{"formula": "Y5Al2Te2", "sg": "Cmce", "xc": "r2SCAN+rVV10", "magnetic moment [μB/atom]": 0.3}